Crystal	Method	Remark	Result
P defect of charge +1 migrating via a 125° Si⁴⁺-O-Si⁴⁺ linkage (across linkage 5) in model A of the amorphous SiO2 network	r²SCAN (CP2K, on a learned potential's structure)	-	net energy change on hopping 0.0769 eV; energy barrier for the hop 2.14 eV
amorphous Ti0.50Si0.50 contact on Si (wide sample 9) with S in place of the Si atom at site 8 in the film (adjacent to 5 Ti and 3 Si)	HSE06 + SOC	-	segregation energy E_seg from the bulk -2.26 eV; Φ_Bn shift -0.004 eV
P-doped a-Ti0.50Si0.50/Si contact (wide sample 4, dopant on Si site 6 in plane 1, coordination: 4 Ti + 3 Si)	r²SCAN (VASP, relaxed)	-	segregation energy E_seg from the bulk -0.819 eV; Φ_Bn shift 0.00846 eV; dopant-induced volume change ΔV 0.725 Å³
oxygen adsorbed on Sc(0001) strained by -2.5%	PET-MAD (a learned potential)	-	O adatom adsorption energy (1/4 ML) -7.53 eV; O adsorption energy (θ = 1/4 → 1/2 ML) -7.16 eV; energy of adsorption of additional oxygen from 1/2 up to 1 monolayer coverage -7.15 eV; surface-normal vibrational wavenumber of O at 1/4 ML 411 cm-1
O* on the Au(111)-supported Ru monolayer	PET-MAD (a learned potential)	-	O adatom adsorption energy (1/4 ML) -4.95 eV; O adsorption energy (θ = 1/4 → 1/2 ML) -4.03 eV; energy of adsorption of additional oxygen from 1/2 up to 1 monolayer coverage -3.41 eV; surface-normal vibrational wavenumber of O at 1/4 ML 353 cm-1
oxygen on a monolayer of Al on Mo(110) at -2.8% strain	the mean of r²SCAN and BEEF-vdW	-	O adatom adsorption energy (1/4 ML) -4.43 eV; O adsorption energy (θ = 1/4 → 1/2 ML) -4.11 eV; energy of adsorption of additional oxygen from 1/2 up to 1 monolayer coverage -4.82 eV; work function change at 1/4 ML 0.26 eV; surface-normal vibrational wavenumber of O at 1/4 ML 479 cm-1; energy to exchange the top two layers with adsorbed oxygen 0.72 eV/atom
B substituting for Si in atomic layer 1 of the interface between amorphous Ti0.50(Si,Ge)0.50 and Si0.5Ge0.5 (site 3, coordinated by 4 Ti and 2 Si, sample 6)	r²SCAN (VASP, relaxed)	-	segregation energy E_seg from the bulk 0.151 eV; Φ_Bn shift 0.114 eV; dopant-induced volume change ΔV -7.00 Å³
Σ = 13 (320) CSL boundary in tungsten (second configuration) containing an impurity atom of boron in interstice 1	PET-MAD (a learned potential)	-	mean segregation energy ΔE_seg per point defect -3.94 eV; excess free volume 0.369 angstrom
Ru (10-14) GB with a vacancy at the compressed site	LDA (SIESTA, on a learned potential's structure, single-ζ)	-	specific resistance 0.5896 fΩ m²
Σ27(115) boundary of Rh co-doped with S (interstitial site 1) and two F atoms (interstitial site 2 and the large-volume substitutional site)	r²SCAN (CP2K, on a learned potential's structure)	-	specific resistance 0.771 fΩ m²
substitutional S on Ge site 7 (4 Ti and 1 Ge neighbors) in the film of the amorphous Ti0.50Ge0.50/Ge contact (sample 2)	a tunnelling model on HSE06 + SOC	-	log₁₀ of contact resistivity ρ_c in Ω-cm² -9.11
(10-11) grain boundary in Ru with O at interstitial sites 1 and 2	PET-MAD (a learned potential)	-	mean segregation energy ΔE_seg per point defect -1.64 eV; GB energy -3.59 J m-2; excess free volume 1.17 angstrom
(20-23) grain boundary in Ru with C at interstitial sites 1 and 2	PET-MAD (a learned potential)	-	mean segregation energy ΔE_seg per point defect -0.915 eV; GB energy 0.55 J m-2; excess free volume 0.467 angstrom
Pb jump along Si(0)–C–CH2 with C substituted for Si(I) and CH2 for O at the SiO2/Si(110) interface (model A, entry 46, r(Si–Si) = 2.36 Å, θ(Si–O–Si) = 146°, strain ε = +1.4%)	PET-MAD (a learned potential)	-	net energy change on hopping -0.075 eV; energy barrier for the hop 1.41 eV
C diffusing via O-Si⁴⁺-O in a-SiO2 (model C, site 72, Si-O-Si bond angles of 135° and 128°)	r²SCAN (CP2K, on a learned potential's structure)	-	net energy change on hopping 0.733 eV; energy barrier for the hop 2.36 eV
Si(0)-Si(III)-O hop of B at a rough interface between (001)-oriented silicon and SiO2 (entry 19, 2.35 Å Si-Si bond, 140° Si-O-Si angle)	HSE06	-	formation energy referenced to the atom in crystalline Si 1.88 eV; net energy change on hopping 1.17 eV; energy barrier for the hop 2.26 eV
oxygen on Co(0001), after 10 L of O2 at 300 K	kinetic Monte Carlo on the mean of r²SCAN and BEEF-vdW	a bulk oxide is more stable	Θ(O) 0.34 ML
Cu Σ3(112) grain boundary	r²SCAN (our DFT code, relaxing)	-	GB energy 0.673 J m-2; excess free volume 0.171 angstrom; specific resistance 0.1092 fΩ m²
substitutional Al on Si site 2 (1 Ti, 2 Ge and 2 Si neighbors) in plane 1 of the amorphous Ti0.33(Si,Ge)0.67/Si0.5Ge0.5 interface (sample 2)	a tunnelling model on HSE06 + SOC	-	log₁₀ of contact resistivity ρ_c in Ω-cm² -9.13
oxygen adsorbed on Pt(111) strained by -1.3%	PET-MAD (a learned potential)	-	O adatom adsorption energy (1/4 ML) -2.01 eV; O adsorption energy (θ = 1/4 → 1/2 ML) -1.24 eV; energy of adsorption of additional oxygen from 1/2 up to 1 monolayer coverage 0.0209 eV; surface-normal vibrational wavenumber of O at 1/4 ML 466 cm-1
O* on Pd_ML/Ru(0001) after O2 exposure (3 L, T = 350 K)	PET-MAD (a learned potential)	-	incremental adsorption energy per atom for the last O atoms -1.04 eV; average oxygen chemisorption energy -1.40 eV
In-for-Si substitution at plane 4, site 6 (4-fold coordinated by Si) in wide sample 8 of the a-Ti0.50Si0.50-on-Si contact	a tunnelling model on HSE06 (VASP, unrelaxed)	-	log₁₀ of contact resistivity ρ_c in Ω-cm² -9.00
iridium Σ5(210) boundary with an interstitial phosphorus impurity at site #1	r²SCAN	-	mean segregation energy ΔE_seg per point defect -2.42 eV; GB energy -0.721 J m-2; excess free volume 0.844 angstrom; specific resistance 0.6317 fΩ m²
chemisorbed O on 1 ML of Re on Pd-covered Pt(111) strained by +8.3%	PET-MAD (a learned potential)	-	O adatom adsorption energy (1/4 ML) -7.11 eV; O adsorption energy (θ = 1/4 → 1/2 ML) -4.75 eV; energy of adsorption of additional oxygen from 1/2 up to 1 monolayer coverage -3.59 eV; surface-normal vibrational wavenumber of O at 1/4 ML 502 cm-1